First-principles data

Within r2SCAN+rVV10//rev-vdW-DF2, the reaction MoH2Cp2* + H* → MoHCp2* + H2* on Mo(111) (remark: this method puts whole depositions too far uphill) is found to have a reaction energy relative to isolated adsorbed species, without coadsorbate interactions of -0.57 eV.
Within r2SCAN+rVV10//rev-vdW-DF2, the reaction CH3CHCH* → CH3CCH* + H* on Ru(0001) (remark: not checked against measurements) is found to have a reaction energy relative to isolated adsorbed species, without coadsorbate interactions of -0.56 eV.